ordered Ga₀.₂₅Al₀.₇₅P (space group P4̄3m), for T = 300 K | r²SCAN | phonon frequency at which cumulative κ_lat reaches 50% of the total: 78 cm^-1 | phonon frequency at which cumulative κ_lat reaches 90% of the total: 191 cm^-1
CuAu-ordered copper aluminum diselenide (space group P4̄m2) | r2SCAN+rVV10 and r2SCAN | position of the strongest Raman peak: 205 cm^-1 | % of total integrated Raman intensity in the dominant peak: 88 | absolute Raman efficiency of the dominant peak: 2800 ×10⁻⁹ per cm per sr | spectrally integrated Raman efficiency (all bands): 3200 ×10⁻⁹ per cm per sr | average electronic dielectric constant: 6.11; vs experiment: CuAlSe2 (I-42d): electronic permittivity = 6.3 (298 K, from refractive index squared)
KCuHfS₃ (space group Cmcm), CB electrons | r2SCAN + SOC (remark: The undoped crystal's own electrons and holes change the coefficient by 10 μV/K or more up to 10¹⁸ per cm³ at 900 K, and the second set's often at heavier doping and lower temperature too. Those values hang on the gap, and on giving electrons and holes the same relaxation time. r2SCAN usually makes a gap too narrow. HSE06 gives these bands a gap of 1.64 eV) | maximum S²σ/τ at 300 K: 20 ×10¹⁰ W/(m K² s) | maximum S²σ/τ at 600 K: 42 ×10¹⁰ W/(m K² s) | maximum S²σ/τ at 900 K: 55 ×10¹⁰ W/(m K² s)
InI (indium(I) iodide) (space group Cmcm) | r2SCAN+rVV10 | In–I nearest-neighbor distance: 3.21 angstrom